DFT results

With BEEF-vdW, we obtain for the V_Au^{0} defect in CaAuBi2 intermetallic (P4/nmm) (vs. pure elements, 32 atoms/cell) (remark: doubtful: it includes the strain energy of another functional's geometry) a formation energy E_f of 0.37 eV.

Calculations on CaCu2O3 (calcium copper oxide) (Pmmn) with PBEsol yield a near-Fermi-level density of states (DOS, window half-width ≈ 0.4 eV) of 0.310 states/eV per atom.

With r²SCAN, we obtain for a neutral Ca-on-Pb antisite in CaPtPb2O6 (Cmmm) (30-atom cell) a near-Fermi-level density of states (DOS, window half-width ≈ 0.4 eV) of 0.492 states/eV per atom.

Calculations on In5Ga3P4As4 (R3m) with HISS yield a theoretical maximum gap around the Fermi energy of 1.006 eV and a theoretical ε(lowest unoccupied) − ε(highest occupied) of 1.006 eV.

With r²SCAN, we obtain for HfCoNi4 intermetallic (F-43m) a lattice parameter a of 6.643 Å.

With optB88-vdW, we obtain for a (11-20) slab of GeSi8C (R3m) (7.4-Å-thick slab) (remark: doubtful: it includes the strain energy of another functional's geometry) a γ_surf of 1.24 J m-2.

Calculations on Pt5Ni4 (C2/m) with PET-OMat-S (machine-learned potential) yield a G_Hill of 75.37 GPa, an aggregate Young's modulus Y (VRH) of 202.5 GPa, a polycrystalline Poisson's ratio ν (Hill average) of 0.343, an aggregate compressional wave velocity V_P of 4.393 km/s, a polycrystalline shear wave velocity of 2.146 km/s and a Debye temperature from elastic constants of 300.3 K.

Calculations on a (001) slab of ordered Ge0.4Si0.6 (C2/c) (H-capped slab of thickness 6.2 Å) with HSE06 yield a theoretical minimum vertical band gap of 3.282 eV.

Calculations on Hf4Mn2FeCo5 intermetallic (C2/m) with MACE-MPA-0 (machine-learned potential) yield a B_0 of 167 GPa.

With PBEsol, we obtain for the (001) surface of Mg5Rh6Cu (Immm) (13.0 Å film) a γ_surf of 1.70 J m-2.

Calculations on a (100) slab of BaMgAg2In intermetallic (I-4m2) (9.0-Å-thick slab) with HISS yield a work function of 3.24 eV.

Calculations on the Pt_Rh defect in RhPd7 intermetallic (Fm-3m) (on 1 of 4 sublattice sites) with HSE06 yield a substitutional energy of -0.52 eV.

With r²SCAN, we obtain for the (101) surface of Ti3Mo2Zn (P4/mmm) (9.0 Å film) (remark: doubtful: the average over energy may be far from the value at the Fermi level itself, and can even change the other way) a near-Fermi-level density of states (DOS, window half-width ≈ 0.2 eV) of 1.037 states/eV per atom.

With rSCAN, we obtain for the Mo_Cr defect in Ta3W4Cr intermetallic (P4/mmm) (on 1 of 4 sublattice sites) a near-Fermi-level density of states (DOS, window half-width ≈ 0.4 eV) of 0.547 states/eV per atom.

Calculations on the Te_Cl defect (site 2 of 2) in Rb4AuICl2 (P2/m) (on 1 of 8 sublattice sites) with N12 (remark: doubtful: it includes the strain energy of another functional's geometry) yield a substitutional energy of 3.40 eV.

Calculations on Na2MoWIn4F12 (I4/mmm) with PBEsol (remark: doubtful) yield an E_form of -1.93 eV/atom.

Calculations on Ti3TaW4 intermetallic (Cmm2) with HISS yield a theoretical bandgap energy of 0.00 eV.

Calculations on a (110) slab of PaCl4 (protactinium chloride) (I4_1/amd) (11.7-Å-thick slab) with PBEsol (remark: doubtful) yield a work function of 5.01 eV.

Calculations on a (010) slab of Ta2Rh3 intermetallic (Fdd2) (13.1-Å-thick slab) with r2SCAN+SOC yield a near-Fermi-level density of states (DOS, window half-width ≈ 0.2 eV) of 0.842 states/eV per atom.

Calculations on the N_O defect (3-fold site) in LiH3O2 (C2/m) (on 1 of 16 sublattice sites) with HSE03 yield a theoretical maximum gap around the Fermi energy of 4.984 eV, a theoretical ε(lowest unoccupied) − ε(highest occupied) of 0.246 eV, a net μ_spin per cell of 1 Bohr magnetons and a largest on-site spin moment of 0.329 Bohr magnetons.

With MS1, we obtain for Se substituting for As in Ga2AlPAs2 (Cm) (1 in 10) (remark: doubtful: it includes the strain energy of another functional's geometry) a substitutional energy of 0.82 eV.

With HSE06, we obtain for the (110) surface of YScZnIn (F-43m) (7.5 Å film) a work function of 3.87 eV.

With PBEsol, we obtain for Y6Zn3Si2Ge (C2/m) a near-Fermi-level density of states (DOS, window half-width ≈ 0.4 eV) of 0.517 states/eV per atom, a highest Γ-point phonon frequency of the simulation cell of 282.1 cm⁻¹ and an excess enthalpy over a mechanical mixture of P4/mmm Y2ZnSi and P4/mmm Y2ZnGe of 0.118 meV per atom.

With PET-OMat-S (machine-learned potential), we obtain for the V_Ni^{0} defect in MoNi3 intermetallic (Pm-3n) (Ni-rich environment, 32 atoms per supercell) a formation energy E_f of 1.56 eV.

With r²SCAN, we obtain for Rb2KTaNb2O9 (P3m1) an orientationally averaged electronic relative permittivity ε_r,∞ of 4.805, a n_avg (long-wavelength limit, mean over directions) of 2.192 and an optical anisotropy Δn (n_e − n_o) of -0.094.

With HSE06, we obtain for a (100) slab of Na2CN2 (C2/m) (7.1-Å-thick slab) an ionization energy of 4.62 eV.

With r²SCAN, we obtain for a (11-20) slab of Ta2Nb2C3 (tantalum niobium carbide) (R-3m) (7.8-Å-thick slab) a ⟨d_NN⟩ of 2.096 Å, a slab thickness d between the centres of the outermost atoms of 6.300 Å and a shortest interatomic distance d_min of 2.022 Å.

Calculations on the (110) surface of Nb5W3 (P4/mmm) (4.5 Å film) with PET-OMat-S (machine-learned potential) yield a γ_surf of 2.42 J m-2.

With BEEF-vdW, we obtain for the Vac_Ir^{0} defect (site 2 of 3) in V2Ru3Ir3 intermetallic (Pm) (supercell of 32 atoms) a near-Fermi-level density of states (DOS, window half-width ≈ 0.4 eV) of 0.991 states/eV per atom.

Calculations on a (010) slab of HoH2O2Cl (P2_1/m) (3.6-Å-thick slab) with HLE17 yield a largest on-site spin moment of 3.715 Bohr magnetons.

Calculations on a neutral S vacancy (site 3 of 7) in TiMo3S7Se (Pm) (24-atom cell, from the pure elements) with HSE06+D3(BJ) (remark: doubtful: it includes the strain energy of another functional's geometry) yield a formation energy E_f of 2.91 eV.

Calculations on a (001) slab of layered perovskite K2NiF4 (19.4-Å-thick slab) with sX-LDA (remark: not the ground state) yield an E_vac − E_CBM of 0.70 eV.